* PbZnS2 (space group Pmn21, orthorhombic), at 1 GPa: r2SCAN+rVV10 computed VBM–CBM gap 0.48 eV
* Ta8Al (space group I4/mmm), +1% biaxial strain in the (001) plane: DFT (PBEsol) computed VBM–CBM gap 0.00 eV